{"formula": "TaIr2Cu", "sg": "I4/mmm", "case": "Pd substituting for Ir, 1 in 16", "xc": "r2SCAN meta-GGA", "ΔE_sub [eV]": 0.05}
{"formula": "Ta2Si", "sg": "Pnma", "case": "Co substituting for Ta (10-fold site), 1 in 16", "xc": "r2SCAN meta-GGA", "ΔE_sub [eV]": 1.09}
{"formula": "Pt3Ni3Ge2Si4", "sg": "Pmm2", "case": "substitutional Al on the Si site (site 3 of 4), 1 out of 16", "xc": "PET-OMat-S (machine-learned potential)", "ΔE_sub [eV]": -0.59}
{"formula": "ε-indium sulfide", "case": "substitutional Ag on the In site, 1 out of 16", "xc": "r2SCAN+D3(BJ)", "ΔE_sub [eV]": 3.16}
{"formula": "TiMo3Se8", "sg": "Pmm2", "case": "substitutional P on the Se site (site 3 of 4), 1 out of 16", "xc": "r2SCAN+rVV10", "ΔE_sub [eV]": 1.35}
{"formula": "CaMnF6", "sg": "R-3", "case": "substitutional Sn on the Ca site, 1 out of 4", "xc": "mBEEF", "remark": "doubtful: it includes the strain energy of another functional's geometry", "ΔE_sub [eV]": 4.46}
{"formula": "In3AlAs2Sb2", "sg": "R3m", "case": "substitutional Ga on the In site (next to 1 As and 3 Sb), 1 out of 12", "xc": "SCAN", "remark": "doubtful: it includes the strain energy of another functional's geometry", "ΔE_sub [eV]": -0.13}
{"formula": "Ti5GeSb2", "sg": "C2/c", "case": "In substituting for Ge, 1 in 4", "xc": "DFT-LDA", "remark": "doubtful: it includes the strain energy of another functional's geometry", "ΔE_sub [eV]": 1.66}
{"formula": "Mg4Rh2AuCu", "sg": "R-3m", "case": "Sn substituting for Mg (14-fold site), 1 in 16", "xc": "GAM", "remark": "doubtful: it includes the strain energy of another functional's geometry", "ΔE_sub [eV]": -0.60}
{"formula": "Bi3InSe6", "sg": "Cm", "case": "substitutional Si on the Bi site (site 1 of 3), 1 out of 9", "xc": "HSE06+D3(BJ)", "remark": "doubtful: it includes the strain energy of another functional's geometry", "ΔE_sub [eV]": 0.99}
{"formula": "Ge8S3Se4Te", "sg": "Cm", "case": "substitutional P on the Se site (site 2 of 4), 1 out of 12", "xc": "DFT (PBEsol)", "remark": "doubtful", "ΔE_sub [eV]": 0.69}
{"formula": "Cu3NbS2Te2", "sg": "Cmm2", "case": "substitutional Bi on the Te site, 1 out of 8", "xc": "SG4", "ΔE_sub [eV]": 1.70}